[BLYP] MgCdSe2 (I-42d): theoretical electronic band gap = 1.49 eV
[DFT (r2SCAN)] AgIn3SbAsSe2 (Pmm2), (1,1) superlattice: avg. distance from As to its 4 NNs = 2.658 angstrom
[LDA (VWN)] Ta4FeCo (I422): density of states within about 0.4 eV of the Fermi energy = 1.053 states/eV per atom
[mBJ] B2AsP (P-4m2), (3,3) superlattice: harmonic mean of the directional hole effective masses = 0.305 m₀, median energy of optical transitions = 6.496 eV
[r2SCAN+D3(BJ)] NbMoS4 (R-3m), (1,1) superlattice: density of states within about 0.4 eV of the Fermi energy = 0.460 states/eV per atom
[DFT-PBEsol] Co2PtPdCu2 (P-4m2): formation enthalpy = 0.55 eV/atom
[hybrid DFT (HSE06)] LiPdCu6 (P4/nmm), (2,2) superlattice: density of states within about 0.4 eV of the Fermi energy = 0.226 states/eV per atom
[DFT (r2SCAN)] Co2TeSeS2 (P21), (2,2) superlattice (remark: doubtful: the cells may be in different spin or electronic states, so their differences needn't come from the stated change): formation enthalpy = -0.25 eV/atom